Simulation summary

## PaY2Cs2S6 (C2/m)
r²SCAN+rVV10 results
calculated electronic band gap: 0.64 eV

## NpCaSr2N4 (Fmm2)
HSE results
calculated electronic band gap: 2.44 eV

## VMnO4 (Cm)
HSE results
calculated electronic band gap: 1.98 eV

## SnAuV4C2 (P-6m2)
r²SCAN results
calculated electronic band gap: 0.00 eV